Computed values

r²SCAN run on Mo substituting for Al at the Σ9 (221)[1-10] symmetric tilt grain boundary in CsCl-type NiAl, one impurity atom per 0.74 nm² (remark: not checked against measurements; the cut leaves faces that lie above the crystal's plain ones) finished: Rice-Wang change in cleavage work per impurity atom (negative when embrittling), impurity at its minimum-energy site on either cleaved surface = 0.08 eV, work of separation with solute minus that without, per area (solute at the most stable site of either fracture surface) = 0.02 J/m2, free surface segregation energy E_seg (bulk NiAl substitutional reference, solute in its lowest-energy site on either fracture surface, exothermic negative) = -0.84 eV
GGA-PBEsol run on cubic Y2O3, diffusion of interstitial Ti, path: the lowest for long-range travel, charge +2 (remark: not checked against measurements) finished: migration energy barrier = 2.07 eV, migration volume (positive if pressure raises the barrier) = 4.0 Å³